Calculated properties

GaCuIr4Ti2 (P4/mmm) by DFT-r2SCAN => G-modulus 102 GPa, elastic modulus 270 GPa